{"compound": "isolated slab with 6 metal-atom layers built from bulk antipolar Pbca Hf0.5Zr0.5O2 in the (001) orientation", "system": "(hkl) in the 10.0 × 5.2 × 5.1 Å cell setting, Hf/Zr ordered in alternate planes, in-plane ε_xx = ε_yy = +3%, no adsorbates", "method": "r2SCAN+rVV10", "remark": "this method missed its lab check", "surface relaxation of the metal-layer spacing d_1,2 compared with the bulk crystal (first layer outermost, mean of both surfaces) [%]": 3.1, "surface relaxation of the metal-layer spacing d_2,3 compared with the bulk crystal (first layer outermost, mean of both surfaces) [%]": 1.1, "surface relaxation of the metal-layer spacing d_3,4 compared with the bulk crystal (first layer outermost, mean of both surfaces) [%]": 0.4}
{"compound": "isolated slab with 5 metal-atom layers built from bulk non-polar Pbcn HfO2 in the (111) orientation", "system": "O exchanged for NH on both surfaces at 2 per 48 Å² each, indexed to lattice parameters 4.9, 5.7 and 5.2 Å", "method": "r2SCAN+rVV10", "remark": "not checked against measurements; it may have no barrier to the lower form; sensitive to the arrangement of H; only metastable", "Δd_1,2/d_bulk (cation layers counted from the higher-vacuum-level face) [%]": -1.4, "Δd_2,3/d_bulk (cation layers counted from the higher-vacuum-level face) [%]": 0.2, "Δd_3,4/d_bulk (cation layers counted from the higher-vacuum-level face) [%]": -1.8, "Δd_4,5/d_bulk (cation layers counted from the higher-vacuum-level face) [%]": -6.0}
{"compound": "free-standing (001) slab of polar orthorhombic (Pca21) ZrO2 with 6 cation layers", "system": "polar c axis, NH2⁻ groups added to the positive face and H⁺ ions to the negative face, 1 of each per 27 Å² surface cell", "method": "r2SCAN+rVV10", "remark": "not checked against measurements", "relaxation of the metal-layer spacing d_1,2 compared with the bulk crystal (first layer on the positive side of the polarization) [%]": -4.7, "relaxation of the metal-layer spacing d_2,3 compared with the bulk crystal (first layer on the positive side of the polarization) [%]": -0.8, "relaxation of the metal-layer spacing d_3,4 compared with the bulk crystal (first layer on the positive side of the polarization) [%]": -0.7, "relaxation of the metal-layer spacing d_4,5 compared with the bulk crystal (first layer on the positive side of the polarization) [%]": 0.4, "relaxation of the metal-layer spacing d_5,6 compared with the bulk crystal (first layer on the positive side of the polarization) [%]": -1.3}